At the r²SCAN+rVV10 level, a self-standing TiO2(001) film of 6 cationic layers derived from the bulk brookite structure (NH3 adsorbed on both surfaces at 1 per 50 Å² each, indexed to lattice parameters 9.2, 5.4 and 5.1 Å) (remark: not checked against measurements) shows a surface energy (mean of both faces, relative to the crystal and free NH3 at 0 K) of 0.99 J/m².

According to ωB97M-V//ωB97X-D3(BJ), the gas-phase ion-pair formation e⁻ + InMe(NMe3) → In(NMe3)⁺ + CH3⁻ + e⁻ (remark: not checked against measurements) has a thermochemical threshold energy at 0 K of 7.03 eV.

According to RPBE//rev-vdW-DF2, cleavage of fluorine from surface-bound SiF2N(CH3)2, with SiFN(CH3)2 and F both staying adsorbed, on tetragonal WSi2(112) terminated by silicon has an activation barrier from the adsorbed reactant of 0.63 eV.

According to r²SCAN+rVV10//rev-vdW-DF2, CNH adsorbed on the Ni/Si-terminated NiSi(111) surface (remark: the same calculation in rev-vdW-DF2 missed its lab check) has a formation energy (against CH4(g), NH3(g) and H2(g)) of 1.80 eV.